Within hybrid DFT (HSE06), rhombohedral Cd4MgS3Te2 [R3m] is found to have a computed smallest direct gap of 1.013 eV.

Within r2SCAN+rVV10, tetragonal intermetallic Ti5CuNi2 [P4/mmm] is found to have a formation energy of -0.1 eV/atom.

Within DFT (PBEsol), cotunnite HfO2 [Pnma] (+3% biaxial strain in the (001) plane, other dimensions held) is found to have a mean electron effective mass of 0.97 m_e.

hexagonal intermetallic Nb2Mn3Pd [P63/mmc] was studied in hybrid DFT (HSE06), where its density of states within about 0.4 eV of the Fermi level equals 0.600 states/eV per atom.